Calculated properties

We ran r²SCAN+rVV10 on tris(acetylacetonato)iridium adsorbed on a-Si3N4 surface bearing 4.3 NH2 groups and 4.3 NH groups per nm² (supercell area of 2.33 nm²) (remark: one patch of a glass that a learned potential made; the slab has a lower form) and found that its closest O···H contact, O of the molecule to H of the surface is 2.24 angstrom and its net Bader charge of the adsorbed molecule is -0.04 e.
When Si(NCO)4 adsorbed on a full inhibitor layer of (dimethylamino)trimethylsilane (bound by SiMe3(NMe2) + H* → SiC3H9* + C2H7N; 2.8 per nm²), less one molecule per cell, on amorphous SiO2 with 4.1 OH/nm² (supercell area of 1.45 nm²) is calculated with r²SCAN+rVV10 (remark: one patch of a glass that a learned potential made; the slab has a lower form), the closest O···H contact, O of the molecule to H of the surface is 1.93 angstrom, the height of the precursor Si atom above the topmost heavy atom of the undisturbed layer is 0.3 angstrom and the net Bader charge of the adsorbed molecule is -0.03 e.
When RuO4 adsorbed on NH2/H-terminated Si(100)-(2×1) (one of each per dimer, all NH2 on the same side of the dimer row) (supercell area of 1.18 nm²) is calculated with r²SCAN+rVV10 (remark: a lower, reacted state exists; an electron probably moves on adsorption), the closest O···H contact, O of the molecule to H of the surface is 2.18 angstrom.